Computed values

Calculations on C18H10F3NO6S4 in P-1 (at 3 GPa) with HSE06+D3(BJ) (remark: doubtful: the cell isn't fully relaxed) yield a theoretical lowest direct band-gap energy E_dir of 1.754 eV.
Calculations on tetragonal YScAu2Cd2 in P4/mmm ((110)-plane biaxial strain: +3%) with hybrid DFT (HSE06) yield a theoretical energy gap of 0.00 eV.
With DFT (PBEsol), we obtain for GaAlP2 in P3m1 a lowest zone-centre optic mode frequency (negative when imaginary) of 85.81 cm^-1, a one-third of the trace of the high-frequency dielectric tensor of 9.446 and a static refractive index n(0) averaged over directions of 3.074.
Calculations on orthorhombic MnFeSn in Pnma (biaxially strained by -3.6% in the (001) plane, cell otherwise fixed) with DFT (PBEsol) yield a mean nearest-neighbour distance of 2.540 Å, a shortest bond length from Mn to its first coordination sphere of 2.601 Å and a longest Mn–neighbour distance in the first coordination sphere of 2.670 Å.